DFT results

a-InGaZnO$_4$ (low density, 5.24 g/cc), In atom (neighbours O at 2.05, 2.10, 2.13, 2.18 and 2.19 Å; nearest metal Zn at 2.99 Å; 4.66 Å from the defect) at an O vacancy holding one H (charge 0; as H on metal; the missing O was bonded to 2 In and 1 Ga; nearest metals Ga at 1.9 Å, In at 2.3 Å, In at 2.4 Å, In at 2.9 Å and Ga at 3.2 Å)
functional: HSE06 on r2SCAN geometries
remark: a learned potential made the glass; this form is never the stable one in HSE06
spin-up minus spin-down s-electron count in the atomic PAW sphere: 0.004 electrons
atomic p spin population (PAW sphere): 0.001 electrons
d contribution to the atomic spin moment inside the PAW sphere: 0.000 electrons